Calculated properties

compound, space group, theory, remark, mixing energy relative to CaMgC2O6 and CaMgSi2O6 in the R-3 structure [meV/atom]
CaMgSiCO6, No. 146, DFT-LDA, doubtful: the cell and its end members may not have kept one structure, 130.0